Simulation summary

Task: estimate the RPBE//rev-vdW-DF2 result for an adlayer of dmpd on Ru(0001) (1.59 nm² cell, dmpd: 2,4-dimethylpentadienyl) (remark: not checked against measurements; lies above a mixture of thinner and denser layers in rev-vdW-DF2).
Answer: mean formation energy per adsorbate at 3.1 per nm², against CH4(g) and H2(g) 8.45 eV

Task: estimate the PBEsol on r²SCAN geometries result for glide on (110) with slip vector 1/2[1-10] in BeSe in F-43m (remark: not checked against measurements).
Answer: γus (normal relaxation only) 1654 mJ/m²

Task: estimate the RPBE on rescaled r²SCAN geometries result for a freestanding 0.21-nm-thick (100)-oriented thin film of TiN in Fm-3m (1 atomic layer) (remark: this method missed its lab check on elements' work functions).
Answer: work function Φ 3.73 eV

Task: estimate the HSE06 result for an oxygen vacancy in cubic Y2O3 in Ia-3 (net spin 0 μB at charge 0 and 1 μB at charge -1) (remark: such barriers missed their lab check, and real ones can be far lower).
Answer: classical barrier to electron trapping by the defect in charge state 0, from configuration-coordinate curves 0.08 eV and Eb (Marcus), electron capture, q = 0 0.08 eV

Task: estimate the scalar-relativistic r²SCAN result for the Ge–Pb pair (neutral atoms, isolated) (lowest electronic state found, relative to the separate atoms) (remark: not checked against measurements).
Answer: interatomic potential at 0.8 Å 579.1 eV, interatomic potential at 0.9 Å 354.8 eV and interatomic potential at 1 Å 218.5 eV

Task: estimate the harmonic transition-state theory on rev-vdW-DF2 result for the reaction SiBrI* → SiBr* + I* on Si-terminated tetragonal MoSi2(112) (remark: this method missed its lab check on barriers; the surface itself rearranges).
Answer: common logarithm of the rate constant of the back reaction in s⁻¹ per site, at 300 °C and unit coverages 9.0

Q: What does ωB97X-D3(BJ) give for gaseous Ni(dmap) (name: (1-dimethylamino-2-propoxo)nickel)?
A: The zero-point energy EZP is 4.717 eV.

Q: What does r2SCAN give for hydrogen interstitial (H_i) in a-In-Ga-Zn-O with In:Ga:Zn = 3:2:1 (charge +1, as a hydroxyl whose O is bonded to Ga at 1.84 Å, In at 2.07 Å, with the next O 1.61 Å from H) (remark: a learned potential made the glass; this method's wavenumbers just missed their lab check)?
A: The harmonic vibrational frequency of the O-H stretch is 3009 cm^-1, the O-H bond length is 0.999 Å and the Bader charge on H is 0.62 e.

Task: estimate the rev-vdW-DF2//r²SCAN+rVV10 result for the removal of one surface atom as SiCl3(g) on Si0.5Ge0.5(100)-(2×1) with one H per dimer atom, after taking up 4.9 HCl per nm² (1.23 nm² cell) (remark: not checked against measurements; a rebuilt layer, which a real surface needn't reach; an upper bound; one random arrangement of the alloy).
Answer: energy cost of removal at the easiest site found, with any ligands abstracted from the surface 2.83 eV

Task: estimate the ωB97M-V/SMD//B3LYP-D4 result for the aqueous cleavage of the As-O bond of As(OH)2-OAs(OH)2 (a cluster model of the native oxide of a III-V compound of As) by water (3 further explicit waters, in pure water, associative path) (remark: this method missed its lab check; no saddle was found, so a constrained structure stands in for it).
Answer: second-step (As–O bond scission) transition-state electronic energy relative to the reactants at infinite separation 38.6 kJ/mol

Q: What does r²SCAN+rVV10//rev-vdW-DF2 give for the reaction CHCCHCHCHO* + O* → CHCCHCHCO* + OH* on Mo(110) (remark: the same calculation in rev-vdW-DF2 missed its lab check)?
A: The barrier height from the separately adsorbed reactants is 1.51 eV.

Q: What does PBEsol give for N at the coincidence interface of Ru(0001) with bcc Ta(110) (one solute atom per 0.76 nm², matched at 6:5 surface cells, rotated by 19.5°, Ta strained by 0.2% and -1.8%) (remark: the same calculation in r2SCAN missed its lab check; an idealized interface, with no sites tried inside the Ta; the conductor would break within itself first)?
A: The effect of solute on work of separation, per solute atom, Rice-Wang (positive = cohesion-enhancing, negative = embrittling), Ru-side fracture surface carrying the solute is 0.60 eV.

Q: What does LAK on r²SCAN geometries give for an In atom (bonded to 5 O; to 6 O without the defect; 2.53 Å from the defect) at an O vacancy holding one H (charge +1; as H on metal; the missing O was bonded to 2 In and 2 Zn; nearest metals In at 2.1 Å, Zn at 2.2 Å, In at 2.5 Å, Zn at 2.7 Å and Zn at 2.7 Å) in In-Zn-O in the amorphous phase (In:Zn at. ratio 1:3) (remark: such values missed their lab check, which had only other elements; a learned potential made the glass)?
A: The ¹¹⁵In NQCC (C_Q) is 140 MHz.

Task: estimate the r²SCAN-D4/SMD//B3LYP-D4 result for the reaction of Si(OH)3(OAl(OH)2(H2O)) with HCl in water to yield Si(OH)4 and AlCl(OH)2(H2O) (undissociated molecules at 1 mol/L in pure water, no explicit solvent) (remark: checked against only a few measurements).
Answer: ΔG_rxn at 25 °C -20.1 kJ/mol

Task: estimate the r2SCAN result for an O atom (bonded to 2 In and 1 Ga; 3.23 Å from the defect) at an O vacancy (charge +2; the missing O was bonded to 2 In and 1 Zn; nearest metals Zn at 2.0 Å, In at 2.3 Å, In at 2.6 Å, Ga at 3.2 Å and Zn at 3.3 Å) in amorphous oxide with a metal composition of In:Ga:Zn = 3:1:2 (remark: not checked against measurements; a learned potential made the glass; without the cell's charged background, about 0.2 eV higher per unit of positive charge; with the core hole its sign may differ).
Answer: initial-state oxygen 1s core-electron binding energy minus its mean value in the film without defects 0.49 eV and initial-state O 1s core-level shift (CLS) from the same atom's binding energy in the pristine structure 0.16 eV

Q: What does HSE06-D3(BJ)//r²SCAN+rVV10 give for the reaction Hf* + 4 F* + CH3CN(g) → Hf vacancy + HfF4(CH3CN)(g) at a top Hf atom (originally bonded to 6 F) on (100) facet of HfF4 (1.52 nm² cell) (remark: not checked against measurements)?
A: The ΔE_overall per atom removed is 2.44 eV.